We ran hybrid DFT (HSE06) on a pair made of the O vacancy and Si-site Al in zircon-type HfSiO4 (charge 0, spin 1/2, about Cs symmetry, nucleus: O with 1 Al at 1.72 Å and 2 Hf at 2.11 to 2.13 Å, 1.72 Å from the atom with the most spin) (remark: the sign means little, as η is near 1) and found that its quadrupole coupling eQVzz/h of ¹⁷O is -2.52 MHz and its field-gradient asymmetry η is 0.93.
When a Ga atom (bonded to 4 O; 3.15 Å from the defect) at interstitial H (charge +1; as a hydroxyl; nearest metals Ga at 2.4 Å, Ga at 2.5 Å, Ga at 2.6 Å, In at 2.8 Å and Ga at 2.8 Å) in amorphous In-Ga oxide (In:Ga = 1:5) is calculated with HSE06 on r2SCAN geometries (remark: such values missed their lab check; a learned potential made the glass), the quadrupole coupling C_Q of ⁷¹Ga is -20.5 MHz.
We ran HSE06 ΔSCF on r2SCAN+rVV10 geometries on a C atom (in C2H5; bonded to 2 H and C, and to Si of the surface) of reacted ZnEt2 (split into C2H5Zn (on N) and C2H5 (on Si)) on bare β-Si3N4(10-10) (coverage 0.76 per nm²) (remark: its lab check passed, but had no case like this; other products may be lower) and found that its core-level C 1s binding energy (from the vacuum level of the adsorbate-free surface, calibrated to one measured line) is 289.92 eV.
When interstitial oxygen near the interface between amorphous La2O3 and the underlying amorphous SiO2 (2.0 Å into the amorphous SiO2 from interface 1, bonded to 1 La + 1 O + 1 Si at charge 0, bonded to 2 Si at charge -2) is calculated with hybrid DFT (HSE06) (remark: one site in one model; a metastable level; the defect moves or rebonds away from this site; not converged with the cell's size; its depth differs with its charge; this method missed its lab check; includes rebonding), the mass-weighted displacement ΔQ between the charge states (0/-1) is 16.9 amu^½ Å.